DFT results

a-HfO2 with a surface OH coverage of 6.7 per nm², inhibitor layer of (diethylamino)trimethylsilane (bound by SiMe3(NEt2) + H* → SiC3H9* + C4H11N), slab cell with a surface area of 1.19 nm² by optB88-vdW//r²SCAN+rVV10 (remark: r2SCAN+rVV10 missed its lab check on layers' densities and losses; one patch of a glass that a learned potential made) => maximum coverage before sites run out or added molecules gain over 0.5 eV less than the first 3.3 molecules per nm²
clean Ru(0001) surface, inhibitor layer of (dimethylamino)dimethyl(3,3,3-trifluoropropyl)silane (bound by SiMe2(C2H4CF3)(NMe2) → SiC7H15NF3* + ½ H2), slab cell with a surface area of 1.57 nm² by r²SCAN+rVV10 (remark: this method missed its lab check on layers' densities and losses) => maximum coverage before sites run out or added molecules gain over 1.3 eV less than the first 1.9 molecules per nm²
clean Co(0001) surface, inhibitor layer of (dimethylamino)trimethylsilane (bound by SiMe3(NMe2) → SiC5H14N* + ½ H2), slab cell with a surface area of 1.47 nm² by r²SCAN+rVV10 (remark: this method missed its lab check on layers' densities and losses) => maximum coverage before sites run out or added molecules gain over 0.5 eV less than the first 2.0 molecules per nm²
clean Cu(111) surface, inhibitor layer of methanesulfonic acid (bound by MeSO3H → CH3SO3* + ½ H2), slab cell with a surface area of 1.48 nm² by rev-vdW-DF2//r²SCAN+rVV10 (remark: r2SCAN+rVV10 missed its lab check on layers' densities and losses) => maximum coverage before sites run out or added molecules gain over 0.8 eV less than the first 5.4 molecules per nm²
a-SiO2 with a surface OH coverage of 4.1 per nm², inhibitor layer of butanethiol (bound by BuSH + OH* → C4H9S* + H2O), slab cell with a surface area of 1.45 nm² by HSE06-D3(BJ)//r²SCAN+rVV10 (remark: r2SCAN+rVV10 missed its lab check on layers' densities and losses; one patch of a glass that a learned potential made; the full layer is unfavourable at 200 °C and 100 Pa; the slab has a lower form; this layer may not form) => maximum coverage before sites run out or added molecules gain over 0.5 eV less than the first 3.4 molecules per nm²
bare (100) face of TiN, inhibitor layer of (diethylamino)trimethylsilane (bound by SiMe3(NEt2) → SiC7H18N* + ½ H2), slab cell with a surface area of 1.78 nm² by optB88-vdW//r²SCAN+rVV10 (remark: r2SCAN+rVV10 missed its lab check on layers' densities and losses; this layer may not form) => maximum coverage before sites run out or added molecules gain over 0.5 eV less than the first 2.2 molecules per nm²
hydroxylated m-ZrO2(-111) with 4.5 bridging OH/nm², inhibitor layer of trimethoxy(propyl)silane (bound by Si(nPr)(OMe)3 + H* → SiC5H13O2* + CH4O), slab cell with a surface area of 1.33 nm² by rev-vdW-DF2//r²SCAN+rVV10 (remark: r2SCAN+rVV10 missed its lab check on layers' densities and losses; sensitive to the site) => maximum coverage before sites run out or added molecules gain over 1.0 eV less than the first 2.3 molecules per nm²
amorphous Al2O3 with 7.2 OH per nm², inhibitor layer of 1-hexyne (bound by BuCCH + H* → C6H11*), 1.11 nm² cell by ωB97M-V//r²SCAN+rVV10 (remark: r2SCAN+rVV10 missed its lab check on layers' densities and losses; one patch of a glass that a learned potential made; sensitive to the site; the slab has a lower form; this layer may not form) => maximum coverage before sites run out or added molecules gain over 0.6 eV less than the first 4.5 molecules per nm²
bare Mo(110), inhibitor layer of trichloro(propyl)silane (bound by Si(nPr)Cl3 → SiC3H7* + 3 Cl*), 1.54 nm² cell by rev-vdW-DF2//r²SCAN+rVV10 (remark: r2SCAN+rVV10 missed its lab check on layers' densities and losses; the first product reacted further) => maximum coverage before sites run out or added molecules gain over 2.1 eV less than the first 2.0 molecules per nm²
bare W(110), inhibitor layer of hexafluoroacetylacetone (enol) (bound by Hhfac → C5HO2F6* + ½ H2), 1.48 nm² cell by optB88-vdW//r²SCAN+rVV10 (remark: r2SCAN+rVV10 missed its lab check on layers' densities and losses) => maximum coverage before sites run out or added molecules gain over 2.0 eV less than the first 2.7 molecules per nm²
amorphous Si3N4 with 4.3 NH2 and 4.3 NH per 100 Å² of surface, inhibitor layer of benzotriazole (bound by benzotriazole + NH2* → C6H4N3* + NH3), slab cell with a surface area of 1.16 nm² by optB88-vdW//r²SCAN+rVV10 (remark: r2SCAN+rVV10 missed its lab check on layers' densities and losses; one patch of a glass that a learned potential made; the slab has a lower form) => maximum coverage before sites run out or added molecules gain over 0.6 eV less than the first 3.4 molecules per nm²
native oxide of tungsten, modeled as amorphous WO3 with 4.1 OH per nm², inhibitor layer of 3-hexyne (bound by hexyne + H* → C6H11*), slab cell with a surface area of 1.46 nm² by r²SCAN+rVV10 (remark: this method missed its lab check on layers' densities and losses; one patch of a glass that a learned potential made) => maximum coverage before sites run out or added molecules gain over 0.5 eV less than the first 2.7 molecules per nm²